{"compound": "monoclinic HfO2", "system": "Al_{Hf}–Sr_{Hf}", "method": "r²SCAN", "metastable (2-/3-) triple acceptor level above the valence band [eV]": 1.30}
{"compound": "BaIn2O4", "space_group": "P2_1/c", "system": "La_{Ba} defect, atomic position 4e: 0.25, 0.74, 0.31", "method": "r2SCAN with HSE06 band edges", "(+/0) donor level above the valence band [eV]": 2.70, "(+/0) donor level below the conduction band [eV]": 0.01}
{"compound": "Ba2La2NiTe2O12", "space_group": "R-3", "system": "(01-12) face, top layer LaO, then O, from the bulk band edges", "method": "HSE", "ionization potential (IP) [eV]": 6.25}
{"compound": "Ti3ICl7", "space_group": "Cm", "method": "HSE", "calculated single-layer band gap [eV]": 1.26}